Calculated properties

| Crystal | System | Theory | Remark | Ga 2p3/2 BE shift from the substrate signal [eV] | Ga 2p3/2 XPS shift due to initial-state effects, measured from the substrate's own peak [eV] | Ga 2p3/2 final-state shift vs. the substrate line [eV] |
|---|---|---|---|---|---|---|
| a-InGaZnO4 with OH coverage of 6.9 nm⁻² | surface Ga atom (bonded to 4 O; 1.6 Å below the adsorbate-free surface's top heavy atom) beside the adsorbed product of the step O-H* + O-GaMe2* → (O)2GaMe* + CH4 (earlier: GaMe3 binds at O-H and loses Me as CH4), adsorbate coverage of 0.86 per nm² | r2SCAN ΔSCF on r2SCAN+rVV10 geometries | its lab check passed, but had no case like this; one small patch, and a learned potential made the glass; the surface is metastable, as it has a lower form; the product may have lower forms | 0.22 | -0.12 | 0.34 |